First-principles data

ordered Mg0.375Cd0.25Zn0.375Te (Cmm2)
functional: r²SCAN
density: 4.903 g/cm^3
nearest-neighbor distance averaged over all atoms: 2.724 Å
unit-cell edge length a: 8.964 Å
b-axis lattice constant: 8.966 Å
lattice parameter c: 12.77 Å
average Te-site bond length (4 nearest neighbors): 2.753 Å

Zn5Sr (P6/mmm)
functional: PBEsol
density: 6.445 g/cm^3
nearest-neighbor distance averaged over all atoms: 2.701 Å
unit-cell edge length a: 5.429 Å
lattice parameter c: 4.185 Å
average Sr-site bond length (18 nearest neighbors): 3.329 Å
experimental value: a = 5.549, c = 4.283 Å (D2d)